DFT results

- CuZnSr3O5 (#44): PBEsol (remark: doubtful: the cell and its end members may not have kept one structure) energy of mixing from Sr3Cu2O5 and Sr3Zn2O5 in the Immm structure -10.79 meV/atom